Relaxed structures from a DFT study of N on S's site at the intrinsic stacking fault on (111) in ZnS (F-43m)

They can include metastable forms and reference structures, such as a clean host or a free molecule. Learned potentials proposed many of the starting structures, and made any amorphous part.

A guest at one site (NS95Zn96, charge -1), relaxed in r2SCAN:
192
Lattice="11.4345 -6.6017 0 0 13.2034 0 0 0 24.9151" pbc="T T T"
S 5.724 -3.305 2.33
S 9.531 -3.301 2.33
S 0 0 2.33
S 3.811 -0.002 2.33
S 7.623 0 2.323
S 1.905 3.3 2.33
S 5.711 3.297 2.33
S 9.528 3.302 2.33
S 0 6.609 2.33
S 3.812 6.601 2.323
S 7.624 6.6 2.33
S 1.907 9.904 2.33
Zn 7.63 -4.405 3.129
Zn 1.905 -1.1 3.125
Zn 5.719 -1.102 3.114
Zn 9.53 -1.099 3.114
Zn 0 2.198 3.125
Zn 3.805 2.196 3.129
Zn 7.621 2.2 3.114
Zn 1.905 5.503 3.114
Zn 5.716 5.499 3.114
Zn 9.531 5.502 3.125
Zn 0 8.81 3.129
Zn 3.814 8.802 3.114
S 5.721 -1.104 5.442
S 9.53 -1.096 5.442
S 7.619 2.199 5.442
S 1.905 5.506 5.442
S 5.714 5.498 5.442
S 3.817 8.8 5.442
S 7.64 -4.411 5.46
S 1.904 -1.1 5.452
S 0 2.198 5.452
S 3.795 2.191 5.46
S 9.531 5.502 5.452
S 0 8.821 5.46
Zn 3.811 -2.201 6.233
Zn 7.628 -2.205 6.234
Zn 5.712 1.098 6.234
Zn 9.53 1.106 6.234
Zn 0 4.4 6.233
Zn 3.807 4.397 6.234
Zn 7.624 4.401 6.233
Zn 1.905 7.708 6.234
Zn 5.723 7.699 6.234
Zn 9.549 -5.513 6.285
Zn 1.887 1.089 6.285
Zn 0 11.025 6.285
S 9.574 -5.528 8.604
S 3.814 -2.202 8.555
S 7.632 -2.203 8.56
S 1.861 1.074 8.604
S 5.712 1.093 8.56
S 9.527 1.109 8.56
S 0 4.402 8.555
S 3.803 4.399 8.56
S 7.622 4.4 8.555
S 1.909 7.71 8.56
S 5.724 7.695 8.56
S 0 11.054 8.604
Zn 5.719 -3.302 9.337
Zn 7.623 0 9.349
Zn 5.716 3.3 9.337
Zn 0 6.603 9.337
Zn 3.812 6.601 9.349
Zn 9.536 -3.322 9.355
Zn 3.791 0.004 9.355
Zn 1.9 3.28 9.355
Zn 9.544 3.316 9.355
Zn 7.644 6.606 9.355
Zn 1.892 9.918 9.355
Zn 0 0 9.724
S 9.555 -3.363 11.68
S 5.725 -3.305 11.67
N 0 0 11.676
S 3.746 0.009 11.68
S 7.623 0 11.683
S 1.881 3.239 11.68
S 5.711 3.296 11.67
S 9.57 3.353 11.68
S 0 6.61 11.67
S 3.812 6.601 11.683
S 7.69 6.61 11.68
S 1.865 9.955 11.68
Zn 9.84 -5.681 12.325
Zn 1.596 0.921 12.325
Zn 0 11.361 12.325
Zn 3.804 -2.197 12.421
Zn 7.66 -2.231 12.435
Zn 5.673 1.083 12.435
Zn 9.537 1.147 12.435
Zn 0.001 4.392 12.421
Zn 3.775 4.371 12.435
Zn 7.631 4.405 12.421
Zn 1.898 7.749 12.435
Zn 5.762 7.685 12.435
S 9.558 -5.518 14.729
S 1.878 1.084 14.729
S 0 11.035 14.729
S 3.817 -2.204 14.775
S 7.632 -2.206 14.782
S 5.709 1.095 14.782
S 9.529 1.11 14.782
S 0 4.406 14.775
S 3.803 4.396 14.782
S 7.619 4.398 14.775
S 1.906 7.712 14.782
S 5.726 7.697 14.782
Zn 5.72 -3.302 15.545
Zn 9.541 -3.335 15.522
Zn 3.777 0.006 15.522
Zn 7.623 0 15.543
Zn 1.895 3.267 15.522
Zn 5.716 3.299 15.545
Zn 9.552 3.327 15.522
Zn 0 6.603 15.545
Zn 3.812 6.601 15.543
Zn 7.658 6.608 15.522
Zn 1.883 9.929 15.522
Zn 0 0 15.572
S 5.718 -3.302 17.891
S 9.531 -3.306 17.879
S 0 0 17.913
S 3.806 0 17.879
S 7.623 0 17.89
S 1.904 3.295 17.879
S 5.717 3.3 17.891
S 9.533 3.305 17.879
S 0 6.602 17.891
S 3.812 6.601 17.89
S 7.629 6.602 17.879
S 1.903 9.907 17.879
Zn 7.628 -4.404 18.658
Zn 1.908 -1.102 18.667
Zn 5.712 -1.098 18.656
Zn 9.529 -1.107 18.656
Zn 0 2.203 18.667
Zn 3.808 2.198 18.658
Zn 7.629 2.204 18.656
Zn 1.906 5.495 18.656
Zn 5.723 5.504 18.656
Zn 9.527 5.5 18.667
Zn 0 8.807 18.658
Zn 3.806 8.805 18.656
S 7.624 -4.402 21.004
S 1.908 -1.102 21.012
S 5.717 -1.1 21.003
S 9.529 -1.102 21.003
S 0 2.203 21.012
S 3.811 2.2 21.004
S 7.624 2.201 21.003
S 1.906 5.5 21.003
S 5.719 5.501 21.003
S 9.527 5.5 21.012
S 0 8.803 21.004
S 3.811 8.803 21.003
Zn 9.529 -5.502 21.787
Zn 3.814 -2.202 21.788
Zn 7.623 -2.201 21.781
Zn 1.906 1.1 21.787
Zn 5.718 1.1 21.781
Zn 9.529 1.1 21.781
Zn 0 4.403 21.788
Zn 3.812 4.401 21.781
Zn 7.622 4.4 21.788
Zn 1.906 7.702 21.781
Zn 5.718 7.702 21.781
Zn 0 11.002 21.787
S 9.529 -5.502 24.126
S 3.814 -2.202 24.128
S 7.624 -2.201 24.122
S 1.906 1.1 24.126
S 5.717 1.099 24.122
S 9.529 1.101 24.122
S 0 4.404 24.128
S 3.811 4.4 24.122
S 7.621 4.399 24.128
S 1.906 7.703 24.122
S 5.719 7.701 24.122
S 0 11.002 24.126
Zn 5.721 -3.303 24.911
Zn 9.529 -3.301 24.911
Zn 0 0 24.911
Zn 3.812 -0.001 24.911
Zn 7.623 0 24.904
Zn 1.906 3.301 24.911
Zn 5.714 3.299 24.911
Zn 9.529 3.301 24.911
Zn 0 6.605 24.911
Zn 3.812 6.601 24.904
Zn 7.623 6.601 24.911
Zn 1.906 9.902 24.911

A guest at one site (NS95Zn96, charge -1), relaxed in r2SCAN:
192
Lattice="11.4345 -6.6017 0 0 13.2034 0 0 0 24.9151" pbc="T T T"
S 5.718 -3.301 2.323
S 9.528 -3.301 2.319
S 0 0 2.321
S 3.812 0 2.321
S 7.624 -0.001 2.323
S 1.906 3.301 2.321
S 5.718 3.301 2.318
S 9.528 3.301 2.323
S 0.001 6.602 2.323
S 3.811 6.602 2.323
S 7.623 6.601 2.323
S 1.906 9.902 2.319
Zn 7.625 -4.402 3.107
Zn 1.906 -1.101 3.105
Zn 5.717 -1.1 3.107
Zn 9.53 -1.101 3.107
Zn 0 2.201 3.105
Zn 3.812 2.201 3.105
Zn 7.622 2.2 3.107
Zn 1.906 5.501 3.107
Zn 5.716 5.5 3.107
Zn 9.529 5.502 3.107
Zn 0 8.804 3.107
Zn 3.812 8.804 3.107
S 7.627 -4.403 5.442
S 1.906 -1.1 5.439
S 5.718 -1.1 5.44
S 9.533 -1.102 5.442
S 0.001 2.2 5.439
S 3.812 2.2 5.439
S 7.62 2.198 5.442
S 1.906 5.502 5.44
S 5.714 5.5 5.442
S 9.529 5.501 5.441
S 0 8.806 5.442
S 3.812 8.806 5.442
Zn 9.534 -5.504 6.236
Zn 3.811 -2.196 6.236
Zn 7.624 -2.201 6.228
Zn 1.906 1.1 6.231
Zn 5.713 1.098 6.236
Zn 9.529 1.1 6.228
Zn 0.004 4.398 6.236
Zn 3.808 4.398 6.236
Zn 7.622 4.401 6.228
Zn 1.906 7.703 6.228
Zn 5.718 7.702 6.228
Zn 0.001 11.008 6.236
S 9.54 -5.506 8.566
S 3.81 -2.189 8.565
S 7.623 -2.2 8.556
S 1.906 1.1 8.555
S 5.707 1.096 8.565
S 9.529 1.1 8.557
S 0.01 4.394 8.565
S 3.802 4.394 8.565
S 7.623 4.401 8.556
S 1.906 7.702 8.556
S 5.718 7.702 8.557
S 0.002 11.015 8.566
Zn 5.713 -3.298 9.351
Zn 9.531 -3.302 9.351
Zn 0.019 0.011 9.399
Zn 3.793 0.011 9.398
Zn 7.619 0.003 9.351
Zn 1.906 3.28 9.399
Zn 5.716 3.3 9.351
Zn 9.533 3.304 9.351
Zn 0.001 6.596 9.351
Zn 3.812 6.597 9.351
Zn 7.628 6.604 9.351
Zn 1.906 9.904 9.351
S 5.71 -3.298 11.681
S 9.528 -3.3 11.676
S 0.044 0.025 11.721
S 3.769 0.025 11.721
S 7.617 0.005 11.681
S 1.907 3.251 11.721
S 5.719 3.302 11.677
S 9.537 3.304 11.68
S -0.001 6.594 11.681
S 3.813 6.594 11.681
S 7.63 6.607 11.681
S 1.906 9.901 11.676
Zn 9.549 -5.505 12.478
Zn 3.805 -2.18 12.478
Zn 7.623 -2.2 12.463
Zn 5.697 1.096 12.477
Zn 9.529 1.1 12.47
Zn 0.015 4.385 12.478
Zn 3.798 4.386 12.478
Zn 7.624 4.402 12.463
Zn 1.906 7.701 12.463
Zn 5.718 7.702 12.47
Zn 0.007 11.022 12.478
Zn 1.906 1.1 12.835
S 9.595 -5.51 14.802
S 7.617 -2.197 14.796
S 3.785 -2.139 14.802
N 1.906 1.1 14.787
S 5.651 1.092 14.802
S 9.529 1.1 14.802
S 0.04 4.348 14.802
S 3.772 4.348 14.802
S 7.63 4.405 14.796
S 1.906 7.694 14.796
S 5.718 7.702 14.803
S 0.026 11.064 14.802
Zn 0.312 0.18 15.435
Zn 3.501 0.18 15.435
Zn 1.906 2.941 15.435
Zn 9.538 -3.306 15.544
Zn 5.709 3.296 15.544
Zn 1.906 9.912 15.544
Zn 5.679 -3.271 15.551
Zn 7.579 0.019 15.551
Zn 9.567 3.33 15.551
Zn 0.006 6.554 15.551
Zn 3.806 6.554 15.551
Zn 7.667 6.62 15.551
S 0.025 0.015 17.833
S 3.786 0.014 17.833
S 1.906 3.272 17.833
S 5.71 -3.297 17.894
S 9.532 -3.303 17.895
S 7.616 0.004 17.894
S 5.715 3.299 17.895
S 9.536 3.305 17.894
S 0 6.594 17.894
S 3.812 6.594 17.894
S 7.63 6.606 17.894
S 1.906 9.906 17.895
Zn 1.906 -1.077 18.649
Zn 5.679 -1.078 18.623
Zn 0.02 2.189 18.649
Zn 3.792 2.189 18.648
Zn 1.906 5.457 18.623
Zn 9.568 5.524 18.624
Zn 7.623 -4.394 18.658
Zn 9.522 -1.104 18.657
Zn 7.623 2.208 18.657
Zn 5.724 5.497 18.657
Zn 0.007 8.798 18.657
Zn 3.805 8.799 18.657
S 7.621 -4.399 21.005
S 1.906 -1.099 21
S 5.709 -1.095 20.984
S 9.526 -1.1 21.005
S 0.001 2.2 21
S 3.811 2.2 21
S 7.625 2.203 21.005
S 1.906 5.492 20.984
S 5.72 5.502 21.005
S 9.537 5.506 20.984
S 0.001 8.8 21.005
S 3.811 8.8 21.005
Zn 9.531 -5.502 21.771
Zn 3.811 -2.198 21.771
Zn 7.613 -2.195 21.768
Zn 1.906 1.1 21.774
Zn 5.715 1.1 21.771
Zn 9.529 1.1 21.778
Zn 0.002 4.399 21.771
Zn 3.81 4.399 21.771
Zn 7.633 4.407 21.768
Zn 1.906 7.69 21.768
Zn 5.717 7.702 21.778
Zn 0.001 11.005 21.771
S 9.529 -5.502 24.117
S 3.812 -2.201 24.117
S 7.62 -2.199 24.115
S 1.906 1.1 24.119
S 5.718 1.1 24.117
S 9.529 1.1 24.122
S 0 4.401 24.117
S 3.812 4.401 24.117
S 7.626 4.403 24.115
S 1.906 7.698 24.115
S 5.717 7.702 24.122
S 0 11.003 24.117
Zn 5.717 -3.3 24.898
Zn 9.527 -3.3 24.893
Zn 0 0 24.896
Zn 3.812 0 24.896
Zn 7.622 0 24.898
Zn 1.906 3.301 24.896
Zn 5.719 3.302 24.893
Zn 9.529 3.302 24.898
Zn 0.001 6.601 24.898
Zn 3.811 6.601 24.898
Zn 7.624 6.602 24.898
Zn 1.906 9.9 24.893

A guest at one site (NS95Zn96, charge -1), relaxed in r2SCAN:
192
Lattice="11.4345 -6.6017 0 0 13.2034 0 0 0 24.9151" pbc="T T T"
Zn 5.719 -3.301 0.002
Zn 9.536 -3.305 0.017
Zn 0.002 0.001 0.012
Zn 3.81 0.001 0.012
Zn 7.624 -0.001 0.002
Zn 1.906 3.299 0.012
Zn 5.711 3.297 0.017
Zn 9.527 3.301 0.002
Zn 0.001 6.604 0.002
Zn 3.811 6.604 0.002
Zn 7.622 6.6 0.002
Zn 1.906 9.91 0.017
S 5.721 -3.301 2.331
S 9.545 -3.31 2.348
S 0.002 0.001 2.34
S 3.81 0.001 2.34
S 7.626 -0.003 2.331
S 1.906 3.299 2.34
S 5.701 3.292 2.348
S 9.525 3.3 2.331
S 0.002 6.606 2.331
S 3.81 6.606 2.331
S 7.621 6.599 2.331
S 1.906 9.921 2.348
Zn 7.628 -4.403 3.122
Zn 5.716 -1.099 3.124
Zn 9.533 -1.103 3.122
Zn 7.618 2.199 3.122
Zn 1.906 5.5 3.124
Zn 5.714 5.498 3.122
Zn 9.531 5.503 3.124
Zn 0.001 8.808 3.122
Zn 3.811 8.807 3.122
Zn 1.906 -1.078 3.173
Zn 0.02 2.189 3.173
Zn 3.792 2.189 3.173
S 7.627 -4.404 5.448
S 5.713 -1.097 5.446
S 9.534 -1.102 5.448
S 7.619 2.197 5.448
S 1.906 5.496 5.446
S 5.712 5.5 5.448
S 9.534 5.504 5.446
S -0.001 8.808 5.448
S 3.813 8.808 5.448
S 1.906 -1.047 5.493
S 0.046 2.174 5.493
S 3.766 2.174 5.493
Zn 9.549 -5.488 6.239
Zn 3.79 -2.189 6.239
Zn 7.618 -2.197 6.22
Zn 5.697 1.113 6.239
Zn 9.529 1.1 6.232
Zn -0.001 4.377 6.239
Zn 3.813 4.377 6.239
Zn 7.629 4.404 6.22
Zn 1.906 7.696 6.22
Zn 5.718 7.702 6.233
Zn 0.022 11.014 6.239
Zn 1.906 1.1 6.607
S 7.619 -2.198 8.549
S 7.628 4.404 8.549
S 1.906 7.697 8.549
S 9.595 -5.513 8.56
S 3.789 -2.137 8.56
N 1.906 1.1 8.557
S 5.651 1.088 8.56
S 9.529 1.1 8.562
S 0.044 4.35 8.56
S 3.768 4.35 8.56
S 5.718 7.702 8.562
S 0.023 11.066 8.56
Zn 0.31 0.179 9.203
Zn 3.502 0.179 9.203
Zn 1.906 2.943 9.203
Zn 5.683 -3.27 9.313
Zn 9.54 -3.307 9.298
Zn 7.58 0.015 9.313
Zn 5.706 3.295 9.298
Zn 9.564 3.331 9.313
Zn 0.009 6.557 9.313
Zn 3.803 6.557 9.313
Zn 7.667 6.617 9.313
Zn 1.906 9.916 9.298
S 0.029 0.017 11.608
S 3.783 0.017 11.608
S 1.906 3.268 11.608
S 5.71 -3.296 11.661
S 9.525 -3.299 11.653
S 7.615 0.005 11.661
S 5.721 3.303 11.653
S 9.537 3.306 11.661
S 0 6.593 11.661
S 3.812 6.593 11.661
S 7.631 6.606 11.661
S 1.906 9.898 11.653
Zn 9.563 -5.509 12.405
Zn 3.801 -2.167 12.405
Zn 7.622 -2.2 12.428
Zn 5.683 1.093 12.405
Zn 9.529 1.1 12.427
Zn 0.024 4.376 12.405
Zn 3.788 4.376 12.405
Zn 7.624 4.402 12.428
Zn 1.906 7.701 12.428
Zn 5.717 7.702 12.427
Zn 0.011 11.036 12.405
Zn 1.906 1.1 12.456
S 9.534 -5.504 14.766
S 3.811 -2.195 14.766
S 7.624 -2.201 14.778
S 1.906 1.1 14.801
S 5.712 1.098 14.766
S 9.529 1.1 14.778
S 0.005 4.398 14.766
S 3.807 4.398 14.766
S 7.622 4.401 14.778
S 1.906 7.704 14.778
S 5.717 7.702 14.778
S 0.001 11.009 14.766
Zn 5.713 -3.297 15.546
Zn 9.535 -3.304 15.542
Zn 7.618 0.002 15.546
Zn 5.712 3.298 15.542
Zn 9.533 3.304 15.546
Zn 0.001 6.597 15.546
Zn 3.811 6.597 15.546
Zn 7.628 6.604 15.546
Zn 1.906 9.91 15.542
Zn 3.814 -0.001 15.556
Zn 1.906 3.303 15.556
Zn 11.433 6.601 15.556
S 5.717 -3.3 17.892
S 9.53 -3.301 17.889
S 3.814 -0.001 17.9
S 7.622 0 17.892
S 1.906 3.303 17.9
S 5.716 3.3 17.889
S 9.529 3.302 17.892
S 0.001 6.601 17.892
S 3.811 6.601 17.892
S 7.624 6.602 17.892
S 11.433 6.601 17.9
S 1.906 9.904 17.889
Zn 7.624 -4.4 18.669
Zn 1.906 -1.101 18.674
Zn 5.719 -1.101 18.676
Zn 9.529 -1.101 18.669
Zn 0 2.201 18.674
Zn 3.812 2.201 18.674
Zn 7.622 2.201 18.669
Zn 1.906 5.504 18.676
Zn 5.717 5.501 18.669
Zn 9.527 5.501 18.676
Zn 0.001 8.803 18.669
Zn 3.811 8.803 18.669
S 7.624 -4.401 21.01
S 1.906 -1.1 21.014
S 5.72 -1.101 21.016
S 9.53 -1.101 21.01
S 0 2.201 21.014
S 3.812 2.201 21.014
S 7.622 2.2 21.01
S 1.906 5.504 21.016
S 5.717 5.501 21.01
S 9.527 5.5 21.016
S 0 8.804 21.01
S 3.811 8.804 21.01
Zn 9.529 -5.501 21.799
Zn 3.812 -2.2 21.799
Zn 7.627 -2.202 21.799
Zn 1.906 1.101 21.798
Zn 5.717 1.1 21.799
Zn 9.529 1.101 21.792
Zn 0 4.401 21.799
Zn 3.812 4.401 21.799
Zn 7.62 4.399 21.799
Zn 1.906 7.706 21.799
Zn 5.717 7.702 21.792
Zn 0 11.003 21.799
S 9.53 -5.502 24.133
S 3.812 -2.199 24.133
S 7.63 -2.204 24.134
S 1.906 1.1 24.132
S 5.717 1.099 24.133
S 9.529 1.1 24.126
S 0.002 4.401 24.133
S 3.81 4.401 24.133
S 7.617 4.398 24.134
S 1.906 7.71 24.134
S 5.717 7.702 24.126
S 0 11.004 24.133

A guest at one site (NS95Zn96, charge -1), relaxed in r2SCAN:
192
Lattice="11.4345 -6.6017 0 0 13.2034 0 0 0 24.9151" pbc="T T T"
S 5.714 -3.299 2.312
S 9.529 -3.3 2.314
S 0 0 2.317
S 3.812 0 2.314
S 7.623 0 2.32
S 1.906 3.302 2.314
S 5.721 3.303 2.312
S 9.529 3.301 2.314
S 0 6.598 2.312
S 3.812 6.602 2.32
S 7.623 6.602 2.314
S 1.906 9.903 2.314
Zn 7.621 -4.4 3.09
Zn 1.906 -1.1 3.094
Zn 5.716 -1.1 3.096
Zn 9.53 -1.101 3.096
Zn 0 2.201 3.094
Zn 3.814 2.202 3.09
Zn 7.624 2.202 3.096
Zn 1.905 5.501 3.096
Zn 5.719 5.502 3.096
Zn 9.529 5.502 3.094
Zn 0 8.8 3.09
Zn 3.811 8.804 3.096
S 7.623 -4.4 5.431
S 1.906 -1.1 5.433
S 5.717 -1.101 5.436
S 9.53 -1.1 5.436
S 0 2.201 5.433
S 3.812 2.201 5.431
S 7.623 2.202 5.436
S 1.905 5.502 5.436
S 5.718 5.501 5.436
S 9.528 5.502 5.433
S 0 8.802 5.431
S 3.812 8.803 5.436
Zn 9.528 -5.501 6.217
Zn 3.811 -2.2 6.222
Zn 7.624 -2.201 6.219
Zn 1.906 1.101 6.217
Zn 5.716 1.1 6.219
Zn 9.529 1.102 6.219
Zn 0 4.4 6.222
Zn 3.811 4.401 6.219
Zn 7.624 4.402 6.222
Zn 1.905 7.704 6.219
Zn 5.719 7.702 6.219
Zn 0 11.003 6.217
S 9.53 -5.502 8.55
S 1.905 1.1 8.55
S 0 11.004 8.55
S 3.81 -2.199 8.557
S 7.625 -2.202 8.553
S 5.715 1.099 8.553
S 9.529 1.103 8.553
S 0 4.399 8.556
S 3.81 4.4 8.553
S 7.625 4.403 8.556
S 1.906 7.705 8.553
S 5.72 7.701 8.553
Zn 5.717 -3.3 9.345
Zn 0 0 9.347
Zn 7.623 0 9.344
Zn 5.718 3.301 9.345
Zn 0 6.601 9.345
Zn 3.812 6.602 9.344
Zn 9.53 -3.306 9.354
Zn 3.807 0.002 9.354
Zn 1.905 3.296 9.354
Zn 9.533 3.304 9.354
Zn 7.628 6.604 9.354
Zn 1.902 9.906 9.354
S 5.716 -3.3 11.677
S 9.53 -3.313 11.687
S 0.001 0 11.675
S 3.802 0.005 11.687
S 7.624 0 11.676
S 1.906 3.289 11.687
S 5.72 3.302 11.677
S 9.539 3.307 11.687
S 0.001 6.6 11.677
S 3.812 6.602 11.676
S 7.634 6.607 11.687
S 1.897 9.909 11.687
Zn 9.548 -5.512 12.52
Zn 3.809 -2.199 12.477
Zn 7.627 -2.203 12.473
Zn 1.888 1.089 12.52
Zn 5.714 1.099 12.473
Zn 9.53 1.104 12.473
Zn 0.001 4.397 12.477
Zn 3.809 4.398 12.473
Zn 7.627 4.403 12.477
Zn 1.906 7.706 12.473
Zn 5.722 7.7 12.473
Zn 0.001 11.024 12.52
S 9.575 -5.528 14.843
S 3.808 -2.198 14.802
S 7.628 -2.204 14.802
S 1.862 1.074 14.843
S 5.715 1.098 14.802
S 9.53 1.104 14.802
S 0.001 4.394 14.802
S 3.809 4.398 14.802
S 7.629 4.403 14.802
S 1.906 7.706 14.802
S 5.722 7.699 14.802
S 0.001 11.054 14.843
Zn 5.713 -3.298 15.579
Zn 9.528 -3.326 15.594
Zn 3.793 0.013 15.594
Zn 7.624 -0.001 15.586
Zn 1.909 3.276 15.595
Zn 5.724 3.304 15.579
Zn 9.552 3.31 15.594
Zn 0.001 6.594 15.579
Zn 3.812 6.601 15.586
Zn 7.644 6.615 15.594
Zn 1.885 9.912 15.594
Zn 0.002 -0.001 15.951
S 9.572 -3.354 17.915
S 5.714 -3.299 17.908
N 0.001 -0.001 17.901
S 3.747 -0.011 17.914
S 7.624 -0.001 17.915
S 1.865 3.248 17.915
S 5.723 3.303 17.908
S 9.554 3.362 17.915
S 0.001 6.595 17.908
S 3.812 6.601 17.915
S 7.69 6.591 17.914
S 1.883 9.964 17.915
Zn 1.597 -0.922 18.547
Zn 0.001 1.841 18.547
Zn 9.841 5.68 18.547
Zn 7.636 -4.409 18.655
Zn 5.675 -1.084 18.663
Zn 9.537 -1.148 18.663
Zn 3.801 2.193 18.655
Zn 7.66 2.229 18.663
Zn 1.9 5.454 18.663
Zn 5.762 5.518 18.663
Zn 0.001 8.815 18.655
Zn 3.776 8.831 18.663
S 1.881 -1.087 20.945
S 0.001 2.171 20.945
S 9.555 5.515 20.945
S 7.627 -4.404 21.007
S 5.711 -1.096 21.006
S 9.529 -1.109 21.006
S 3.81 2.198 21.007
S 7.631 2.204 21.006
S 1.907 5.493 21.006
S 5.725 5.505 21.006
S 0.001 8.805 21.007
S 3.805 8.805 21.006
Zn 3.774 -2.179 21.736
Zn 0.001 4.356 21.735
Zn 7.662 4.423 21.736
Zn 9.55 -5.514 21.761
Zn 7.617 -2.205 21.77
Zn 1.887 1.088 21.761
Zn 5.718 1.107 21.77
Zn 9.536 1.096 21.77
Zn 3.819 4.397 21.77
Zn 1.9 7.698 21.77
Zn 5.718 7.709 21.77
Zn 0.001 11.025 21.761
S 9.53 -5.502 24.112
S 3.804 -2.196 24.096
S 7.621 -2.2 24.118
S 1.906 1.1 24.112
S 5.72 1.102 24.118
S 9.53 1.097 24.117
S 0.001 4.391 24.096
S 3.815 4.402 24.118
S 7.632 4.406 24.096
S 1.905 7.699 24.118
S 5.716 7.704 24.118
S 0 11.004 24.112
Zn 5.708 -3.295 24.88
Zn 9.531 -3.303 24.883
Zn 0.001 0 24.886
Zn 3.81 0 24.883
Zn 7.623 0 24.89
Zn 1.905 3.299 24.883
Zn 5.728 3.307 24.88
Zn 9.53 3.303 24.883
Zn 0 6.59 24.88
Zn 3.812 6.602 24.891
Zn 7.626 6.602 24.883
Zn 1.905 9.905 24.883

A guest at one site (NS95Zn96, charge -1), relaxed in r2SCAN:
192
Lattice="11.4345 -6.6017 0 0 13.2034 0 0 0 24.9151" pbc="T T T"
Zn 5.712 -3.297 -0.001
Zn 9.527 -3.324 0.015
Zn 3.792 0.015 0.015
Zn 7.623 0.001 0.007
Zn 1.908 3.278 0.015
Zn 5.723 3.305 -0.001
Zn 9.55 3.313 0.015
Zn 0 6.597 -0.001
Zn 3.811 6.603 0.007
Zn 7.643 6.616 0.015
Zn 1.884 9.914 0.015
Zn 0 0.001 0.375
S 9.571 -3.351 2.336
S 5.713 -3.297 2.329
N 0 0.001 2.324
S 3.746 -0.01 2.336
S 7.623 0.001 2.337
S 1.863 3.25 2.336
S 5.722 3.305 2.329
S 9.552 3.365 2.336
S 0 6.598 2.329
S 3.811 6.603 2.337
S 7.689 6.592 2.336
S 1.882 9.966 2.336
Zn 1.595 -0.92 2.969
Zn 0 1.844 2.969
Zn 9.839 5.682 2.969
Zn 7.635 -4.407 3.075
Zn 5.674 -1.082 3.084
Zn 9.536 -1.145 3.084
Zn 3.8 2.195 3.075
Zn 7.659 2.231 3.084
Zn 1.899 5.457 3.084
Zn 5.761 5.519 3.084
Zn 0 8.817 3.075
Zn 3.775 8.833 3.084
S 7.626 -4.402 5.427
S 1.881 -1.085 5.367
S 5.711 -1.095 5.428
S 9.529 -1.107 5.428
S 0 2.173 5.367
S 3.808 2.2 5.427
S 7.63 2.205 5.428
S 1.906 5.495 5.428
S 5.724 5.507 5.428
S 9.554 5.517 5.367
S 0 8.807 5.427
S 3.805 8.807 5.428
Zn 9.549 -5.512 6.182
Zn 3.773 -2.177 6.157
Zn 7.617 -2.204 6.19
Zn 1.886 1.09 6.182
Zn 5.717 1.109 6.19
Zn 9.535 1.098 6.19
Zn 0 4.358 6.157
Zn 3.818 4.398 6.19
Zn 7.661 4.424 6.157
Zn 1.899 7.7 6.19
Zn 5.718 7.711 6.19
Zn 0 11.027 6.182
S 9.53 -5.501 8.534
S 3.803 -2.195 8.518
S 7.621 -2.199 8.538
S 1.905 1.101 8.534
S 5.719 1.103 8.538
S 9.53 1.099 8.538
S 0 4.393 8.518
S 3.814 4.402 8.538
S 7.631 4.407 8.518
S 1.905 7.701 8.538
S 5.716 7.705 8.538
S 0 11.005 8.534
Zn 5.708 -3.294 9.306
Zn 9.53 -3.302 9.309
Zn 0 0.001 9.312
Zn 3.809 0.001 9.309
Zn 7.623 0.001 9.314
Zn 1.904 3.3 9.309
Zn 5.727 3.308 9.306
Zn 9.53 3.304 9.309
Zn 0 6.592 9.306
Zn 3.811 6.603 9.314
Zn 7.626 6.602 9.309
Zn 1.905 9.906 9.309
S 5.714 -3.298 11.656
S 9.529 -3.3 11.659
S 0 0.001 11.661
S 3.812 0.001 11.659
S 7.623 0.001 11.662
S 1.905 3.302 11.659
S 5.72 3.303 11.656
S 9.528 3.302 11.659
S 0 6.599 11.656
S 3.811 6.603 11.662
S 7.623 6.602 11.659
S 1.906 9.904 11.659
Zn 9.529 -5.5 12.444
Zn 3.811 -2.199 12.447
Zn 7.622 -2.201 12.443
Zn 1.906 1.101 12.444
Zn 5.717 1.103 12.443
Zn 9.53 1.101 12.443
Zn 0 4.401 12.447
Zn 3.813 4.401 12.443
Zn 7.624 4.403 12.447
Zn 1.904 7.703 12.443
Zn 5.718 7.705 12.443
Zn 0 11.004 12.444
S 9.529 -5.501 14.787
S 3.812 -2.2 14.79
S 7.623 -2.201 14.786
S 1.906 1.101 14.787
S 5.716 1.101 14.786
S 9.529 1.102 14.786
S 0 4.403 14.79
S 3.811 4.401 14.786
S 7.622 4.401 14.79
S 1.905 7.704 14.786
S 5.718 7.703 14.786
S 0 11.004 14.787
Zn 5.719 -3.301 15.575
Zn 9.529 -3.301 15.575
Zn 0 0.001 15.574
Zn 3.811 0.001 15.575
Zn 7.623 0.001 15.569
Zn 1.906 3.301 15.575
Zn 5.715 3.301 15.575
Zn 9.529 3.302 15.575
Zn 0 6.605 15.575
Zn 3.812 6.603 15.569
Zn 7.623 6.603 15.575
Zn 1.905 9.904 15.575
S 5.723 -3.303 17.909
S 9.53 -3.3 17.908
S 0 0.001 17.907
S 3.811 0 17.908
S 7.623 0.001 17.903
S 1.904 3.301 17.908
S 5.711 3.298 17.909
S 9.528 3.303 17.908
S 0 6.609 17.909
S 3.812 6.603 17.903
S 7.624 6.602 17.908
S 1.906 9.905 17.908
Zn 7.629 -4.404 18.707
Zn 1.904 -1.098 18.703
Zn 5.718 -1.101 18.693
Zn 9.53 -1.098 18.693
Zn 0 2.199 18.703
Zn 3.805 2.198 18.707
Zn 7.622 2.202 18.693
Zn 1.905 5.504 18.693
Zn 5.717 5.501 18.693
Zn 9.531 5.503 18.703
Zn 0 8.81 18.707
Zn 3.813 8.803 18.693
S 7.639 -4.409 21.038
S 1.904 -1.098 21.03
S 5.719 -1.102 21.022
S 9.53 -1.096 21.022
S 0 2.199 21.03
S 3.796 2.193 21.038
S 7.62 2.201 21.022
S 1.904 5.506 21.022
S 5.715 5.5 21.022
S 9.531 5.504 21.03
S 0 8.821 21.038
S 3.815 8.803 21.022
Zn 3.81 -2.199 21.816
Zn 7.626 -2.203 21.813
Zn 5.713 1.1 21.813
Zn 9.53 1.106 21.813
Zn 0 4.4 21.816
Zn 3.808 4.399 21.813
Zn 7.625 4.403 21.816
Zn 1.904 7.708 21.813
Zn 5.722 7.702 21.813
Zn 9.548 -5.511 21.862
Zn 1.887 1.09 21.862
Zn 0 11.026 21.862
S 3.807 -2.197 24.138
S 7.627 -2.201 24.139
S 5.713 1.099 24.139
S 9.528 1.106 24.139
S 0 4.397 24.138
S 3.807 4.4 24.139
S 7.628 4.405 24.138
S 1.906 7.708 24.139
S 5.721 7.7 24.139
S 9.573 -5.526 24.182
S 1.861 1.076 24.182
S 0 11.056 24.182
